crystal; symmetry; system; functional; remark; result
TaBiCaBaO6; #146; -; DFT (PBEsol); without LO-TO splitting; highest Γ-point phonon frequency 749 cm^-1
Ag2Ca3Ge; #123; -; r²SCAN+SOC; -; theoretical bandgap energy 0.00 eV
MnCd2I5Cl; #8; uniaxially strained by +3% along [100]; hybrid DFT (HSE06); -; largest on-site spin moment 4.598 μ_B
BeCu2SiTe4; I-42m; -; DFT (LDA); doubtful: the gap is so narrow that the bands may be crossed or inverted; theoretical minimum direct energy gap 0.206 eV
Ga5N2As3; #160; -; hybrid DFT (HSE06); -; heat of formation -0.14 eV/atom
SiC; Imm2; +1.6% biaxial strain in the (100) plane; GFN1-xTB (tight binding); -; "total energy per atom referenced to zero strain 8.360 meV/atom; half-trace of the in-plane stress tensor (compression negative) 7.054 GPa"
Sn4NiIr; #123; -; HISS; -; theoretical bandgap energy 0.00 eV
Cr5Mo; #12; -; DFT (r2SCAN); -; electronic density of states near the Fermi level (within about 0.2 eV) 0.632 states/eV per atom